{"compound": "α-cristobalite SiO2(101) with 4.9 single silanols per nm²", "system": "C atom (in C6H6N; bonded to N and 2 C) of the adsorbed product of the step OH* + aniline → NHPh* + H2O, coverage 0.61 per nm²", "method": "HSE06 ΔSCF on r2SCAN+rVV10 geometries", "remark": "not checked against measurements; the product may have lower forms", "core-level C 1s binding-energy shift (relative to C bonded to N and 2 C in gaseous aniline) [eV]": 0.11}